Computed values

According to LDA, the neutral gallium self-interstitial (Ga<sub>i</sub>) in Ga<sub>2</sub>AsBi [R3m] (28 atoms per supercell) has a maximum atomic displacement in the host lattice of 0.125 angstrom.

According to PBEsol, the neutral titanium self-interstitial (Ti<sub>i</sub>) in Ti<sub>3</sub>Ta<sub>3</sub>Al<sub>2</sub>C<sub>4</sub> [P-3m1] (48 atoms per supercell) has a maximum atomic displacement in the host lattice of 1.748 angstrom.

According to PBE+D3(BJ), the neutral tellurium self-interstitial (Te<sub>i</sub>) in Sb<sub>6</sub>STe<sub>8</sub> [P-1] (30 atoms per supercell) has a maximum atomic displacement in the host lattice of 1.434 angstrom.

At the PBE level, a neutral O vacancy (site 3 of 4) in Y2TaNbO8 [C2] (24-atom cell) shows a maximum atomic displacement in the host lattice of 0.256 angstrom.

At the r2SCAN level, a neutral Ga interstitial in Ga2AsSb [P3m1] (36-atom cell) shows a maximum atomic displacement in the host lattice of 0.133 angstrom.

According to PBE, the neutral carbon self-interstitial (C<sub>i</sub>) in Ti<sub>2</sub>HgC<sub>2</sub> [P4mm] (40 atoms per supercell) has a maximum atomic displacement in the host lattice of 0.483 angstrom.

According to PBEsol, the neutral fluorine self-interstitial (F<sub>i</sub>) in Ta<sub>2</sub>F [Fmmm] (36 atoms per supercell) has a maximum atomic displacement in the host lattice of 0.389 angstrom.

At the PBEsol level, a neutral H interstitial in InAl5Sb6 [C222] (24-atom cell) shows a maximum atomic displacement in the host lattice of 0.708 angstrom.

At the LDA level, a neutral nitrogen interstitial defect (N<sub>i</sub>) in C15 Pt<sub>2</sub>Y (24 atoms per supercell) shows a maximum atomic displacement in the host lattice of 0.421 angstrom.

At the PBE+D3(BJ) level, a neutral copper interstitial defect (Cu<sub>i</sub>) in W<sub>2</sub>S<sub>3</sub>Te [P3m1] (24 atoms per supercell) shows a maximum atomic displacement in the host lattice of 0.295 angstrom.

According to PBEsol, the neutral zirconium self-interstitial (Zr<sub>i</sub>) in zirconium diphosphide (ZrP<sub>2</sub>) [Pnma] (24 atoms per supercell) has a maximum atomic displacement in the host lattice of 0.541 angstrom.

At the PBEsol level, a neutral missing oxygen atom (v<sub>O</sub>) in zirconia (ZrO<sub>2</sub>) [Ccce] (24-atom supercell at +2% (110) epitaxial strain) shows a maximum atomic displacement in the host lattice of 0.114 angstrom.